Formula, Symmetry, Case, Theory, Remark, Result
ZrPtAl, P-62m, r2SCAN structure, PBEsol + Boltzmann transport with a constant mean free path, the same calculation in r2SCAN missed its lab check; so anisotropic that a polycrystal's value can lie far from the mean, apparent charge-carrier density from the modulus of the mean Hall constant at 295 K 1.08 ×10²² cm⁻³; carrier Hall mobility normalised to a mean free path of 1 nm at 295 K 3.51 cm²/Vs
Nb4V2Si5, Ibam, "r2SCAN-relaxed structure, c < a < b", r2SCAN with spin–orbit coupling + Boltzmann transport with a constant mean free path, the same calculation in r2SCAN missed its lab check, apparent charge-carrier density from the modulus of the mean Hall constant at 295 K 4.35 ×10²² cm⁻³; carrier Hall mobility normalised to a mean free path of 1 nm at 295 K 0.696 cm²/Vs
Zr4NiP, P4/mcc, r2SCAN-optimized geometry, HSE06 + Boltzmann transport with a constant mean free path, the same calculation in r2SCAN missed its lab check, apparent charge-carrier density from the modulus of the mean Hall constant at 295 K 6.39 ×10²² cm⁻³; carrier Hall mobility normalised to a mean free path of 1 nm at 295 K 0.505 cm²/Vs
ScPdSi, Pnma, "DFT-r2SCAN optimised structure, b0 < a0 < c0", HSE06 + Boltzmann transport with a constant mean free path, the same calculation in r2SCAN missed its lab check; so anisotropic that a polycrystal's value can lie far from the mean, apparent charge-carrier density from the modulus of the mean Hall constant at 295 K 1.80 ×10²² cm⁻³; carrier Hall mobility normalised to a mean free path of 1 nm at 295 K 1.80 cm²/Vs
YOsB4, Pbam, "r2SCAN structure, axes c < a < b", LAK + Boltzmann transport with a constant mean free path, the same calculation in r2SCAN missed its lab check, apparent charge-carrier density from the modulus of the mean Hall constant at 295 K 0.700 ×10²² cm⁻³; carrier Hall mobility normalised to a mean free path of 1 nm at 295 K 2.93 cm²/Vs
Sr4In2N, I41/amd, r2SCAN-optimized geometry, r2SCAN + Boltzmann transport with a constant mean free path, this method missed its lab check; so anisotropic that a polycrystal's value can lie far from the mean, apparent charge-carrier density from the modulus of the mean Hall constant at 295 K 0.374 ×10²² cm⁻³; carrier Hall mobility normalised to a mean free path of 1 nm at 295 K 4.09 cm²/Vs
B2 YCu, -, r2SCAN-optimized geometry, PBEsol + Boltzmann transport with a constant mean free path, the same calculation in r2SCAN missed its lab check, apparent charge-carrier density from the modulus of the mean Hall constant at 295 K 4.53 ×10²² cm⁻³; carrier Hall mobility normalised to a mean free path of 1 nm at 295 K 1.20 cm²/Vs
Lu2Ni12As7, P-6, r2SCAN-optimized geometry, r2SCAN with spin–orbit coupling + Boltzmann transport with a constant mean free path, the same calculation in r2SCAN missed its lab check; so anisotropic that a polycrystal's value can lie far from the mean, apparent charge-carrier density from the modulus of the mean Hall constant at 295 K 0.700 ×10²² cm⁻³; carrier Hall mobility normalised to a mean free path of 1 nm at 295 K 3.25 cm²/Vs
LaNi4B, P6/mmm, r2SCAN-optimized geometry, r2SCAN with spin–orbit coupling + Boltzmann transport with a constant mean free path, the same calculation in r2SCAN missed its lab check; so anisotropic that a polycrystal's value can lie far from the mean, apparent charge-carrier density from the modulus of the mean Hall constant at 295 K 2.22 ×10²² cm⁻³; carrier Hall mobility normalised to a mean free path of 1 nm at 295 K 1.67 cm²/Vs
Ta5N6, P63/mcm, r2SCAN-optimized geometry, HSE06 + Boltzmann transport with a constant mean free path, the same calculation in r2SCAN missed its lab check, apparent charge-carrier density from the modulus of the mean Hall constant at 295 K 1.74 ×10²² cm⁻³; carrier Hall mobility normalised to a mean free path of 1 nm at 295 K 1.98 cm²/Vs
Li2CuSn, F-43m, r2SCAN-optimized geometry, LAK + Boltzmann transport with a constant mean free path, the same calculation in r2SCAN missed its lab check, apparent charge-carrier density from the modulus of the mean Hall constant at 295 K 2.85 ×10²² cm⁻³; carrier Hall mobility normalised to a mean free path of 1 nm at 295 K 1.96 cm²/Vs
Ir3Sn7, Im-3m, r2SCAN-optimized geometry, r2SCAN + Boltzmann transport with a constant mean free path, this method missed its lab check, apparent charge-carrier density from the modulus of the mean Hall constant at 295 K 0.0366 ×10²² cm⁻³; carrier Hall mobility normalised to a mean free path of 1 nm at 295 K 11.6 cm²/Vs
Li7Ge2, Cmmm, "r2SCAN structure, axes c < a < b", LAK + Boltzmann transport with a constant mean free path, the same calculation in r2SCAN missed its lab check; so anisotropic that a polycrystal's value can lie far from the mean, apparent charge-carrier density from the modulus of the mean Hall constant at 295 K 3.44 ×10²² cm⁻³; carrier Hall mobility normalised to a mean free path of 1 nm at 295 K 0.368 cm²/Vs
Zr5Pb3Te, P63/mcm, r2SCAN-optimized geometry, PBEsol + Boltzmann transport with a constant mean free path, the same calculation in r2SCAN missed its lab check, apparent charge-carrier density from the modulus of the mean Hall constant at 295 K 1.68 ×10²² cm⁻³; carrier Hall mobility normalised to a mean free path of 1 nm at 295 K 0.934 cm²/Vs
YPdGa, Pnma, "DFT-r2SCAN optimised structure, b0 < a0 < c0", LAK + Boltzmann transport with a constant mean free path, the same calculation in r2SCAN missed its lab check, apparent charge-carrier density from the modulus of the mean Hall constant at 295 K 3.45 ×10²² cm⁻³; carrier Hall mobility normalised to a mean free path of 1 nm at 295 K 1.12 cm²/Vs
LiCaPb, P-6m2, r2SCAN-optimized geometry, r2SCAN + Boltzmann transport with a constant mean free path, this method missed its lab check, apparent charge-carrier density from the modulus of the mean Hall constant at 295 K 0.420 ×10²² cm⁻³; carrier Hall mobility normalised to a mean free path of 1 nm at 295 K 4.25 cm²/Vs
FeB-type YNi, -, "r2SCAN-relaxed structure, b < c < a", HSE06 + Boltzmann transport with a constant mean free path, the same calculation in r2SCAN missed its lab check; so anisotropic that a polycrystal's value can lie far from the mean, apparent charge-carrier density from the modulus of the mean Hall constant at 295 K 40.7 ×10²² cm⁻³; carrier Hall mobility normalised to a mean free path of 1 nm at 295 K 0.102 cm²/Vs
SrIn2, P63/mmc, r2SCAN structure, PBEsol + Boltzmann transport with a constant mean free path, the same calculation in r2SCAN missed its lab check; the mean Hall coefficient's sign depends on the scattering that is assumed; may not be converged; so anisotropic that a polycrystal's value can lie far from the mean, apparent charge-carrier density from the modulus of the mean Hall constant at 295 K 0.200 ×10²² cm⁻³; carrier Hall mobility normalised to a mean free path of 1 nm at 295 K 4.66 cm²/Vs
SrAg2, Imma, r2SCAN-optimized geometry with lattice parameters a < b < c, LAK + Boltzmann transport with a constant mean free path, the same calculation in r2SCAN missed its lab check, apparent charge-carrier density from the modulus of the mean Hall constant at 295 K 1.68 ×10²² cm⁻³; carrier Hall mobility normalised to a mean free path of 1 nm at 295 K 1.97 cm²/Vs
SnNbS2, P63/mmc, r2SCAN-optimized geometry, LAK + Boltzmann transport with a constant mean free path, the same calculation in r2SCAN missed its lab check; the mean Hall coefficient's sign depends on the scattering that is assumed; so anisotropic that a polycrystal's value can lie far from the mean, apparent charge-carrier density from the modulus of the mean Hall constant at 295 K 23.9 ×10²² cm⁻³; carrier Hall mobility normalised to a mean free path of 1 nm at 295 K 0.118 cm²/Vs
BaAu5, P6/mmm, r2SCAN-optimized geometry, HSE06 + Boltzmann transport with a constant mean free path, the same calculation in r2SCAN missed its lab check; so anisotropic that a polycrystal's value can lie far from the mean, apparent charge-carrier density from the modulus of the mean Hall constant at 295 K 3.47 ×10²² cm⁻³; carrier Hall mobility normalised to a mean free path of 1 nm at 295 K 1.34 cm²/Vs
MoP4, C2/c, "r2SCAN structure, axes a < c < b", PBEsol + Boltzmann transport with a constant mean free path, the same calculation in r2SCAN missed its lab check, apparent charge-carrier density from the modulus of the mean Hall constant at 295 K 0.256 ×10²² cm⁻³; carrier Hall mobility normalised to a mean free path of 1 nm at 295 K 2.15 cm²/Vs
Nb5Cu4Si4, I4/m, r2SCAN-optimized geometry, r2SCAN + Boltzmann transport with a constant mean free path, "this method missed its lab check; the bands' parts of the mean Hall coefficient nearly cancel, so unequal scattering could change even its sign", apparent charge-carrier density from the modulus of the mean Hall constant at 295 K 5.41 ×10²² cm⁻³; carrier Hall mobility normalised to a mean free path of 1 nm at 295 K 0.408 cm²/Vs
Cr3Si-type Nb3Al, -, r2SCAN-optimized geometry, PBEsol + Boltzmann transport with a constant mean free path, the same calculation in r2SCAN missed its lab check; the lattice has imaginary phonons at 295 K in one or more functionals, apparent charge-carrier density from the modulus of the mean Hall constant at 295 K 3.59 ×10²² cm⁻³; carrier Hall mobility normalised to a mean free path of 1 nm at 295 K 2.30 cm²/Vs
ZrOsGe, P-62m, r2SCAN-optimized geometry, PBEsol + Boltzmann transport with a constant mean free path, the same calculation in r2SCAN missed its lab check; so anisotropic that a polycrystal's value can lie far from the mean, apparent charge-carrier density from the modulus of the mean Hall constant at 295 K 0.911 ×10²² cm⁻³; carrier Hall mobility normalised to a mean free path of 1 nm at 295 K 4.41 cm²/Vs
SrPd2Bi2, P4/nmm, r2SCAN-optimized geometry, LAK + Boltzmann transport with a constant mean free path, "the same calculation in r2SCAN missed its lab check; without dispersion, so weakly bound layers or chains may lie too far apart; so anisotropic that a polycrystal's value can lie far from the mean", apparent charge-carrier density from the modulus of the mean Hall constant at 295 K 2.39 ×10²² cm⁻³; carrier Hall mobility normalised to a mean free path of 1 nm at 295 K 1.32 cm²/Vs
beta-MoB, Cmcm, "r2SCAN structure, axes c < a < b", r2SCAN with spin–orbit coupling + Boltzmann transport with a constant mean free path, the same calculation in r2SCAN missed its lab check, apparent charge-carrier density from the modulus of the mean Hall constant at 295 K 7.29 ×10²² cm⁻³; carrier Hall mobility normalised to a mean free path of 1 nm at 295 K 1.17 cm²/Vs
dhcp La, P63/mmc, r2SCAN-optimized geometry, LAK + Boltzmann transport with a constant mean free path, the same calculation in r2SCAN missed its lab check; the structure isn't fully relaxed; the lattice has imaginary phonons at 295 K in one or more functionals, apparent charge-carrier density from the modulus of the mean Hall constant at 295 K 2.39 ×10²² cm⁻³; carrier Hall mobility normalised to a mean free path of 1 nm at 295 K 2.03 cm²/Vs
Ni3Sb, Pmmn, "r2SCAN structure, axes a < c < b", HSE06 + Boltzmann transport with a constant mean free path, the same calculation in r2SCAN missed its lab check, apparent charge-carrier density from the modulus of the mean Hall constant at 295 K 32.7 ×10²² cm⁻³; carrier Hall mobility normalised to a mean free path of 1 nm at 295 K 0.225 cm²/Vs
α-PdBi2, -, "r2SCAN-relaxed structure, b < c < a", LAK + Boltzmann transport with a constant mean free path, the same calculation in r2SCAN missed its lab check, apparent charge-carrier density from the modulus of the mean Hall constant at 295 K 2.97 ×10²² cm⁻³; carrier Hall mobility normalised to a mean free path of 1 nm at 295 K 1.20 cm²/Vs
KCu4As2, R-3m, r2SCAN structure, LAK + Boltzmann transport with a constant mean free path, "the same calculation in r2SCAN missed its lab check; the mean Hall coefficient's sign depends on the scattering that is assumed; so anisotropic that a polycrystal's value can lie far from the mean; numerically unsure, as it hardly conducts in one direction", apparent charge-carrier density from the modulus of the mean Hall constant at 295 K 0.460 ×10²² cm⁻³
Nb3Te4, P63/m, r2SCAN-optimized geometry, r2SCAN + Boltzmann transport with a constant mean free path, "this method missed its lab check; without dispersion, so weakly bound layers or chains may lie too far apart; so anisotropic that a polycrystal's value can lie far from the mean; numerically unsure, as it hardly conducts in one direction", apparent charge-carrier density from the modulus of the mean Hall constant at 295 K 0.126 ×10²² cm⁻³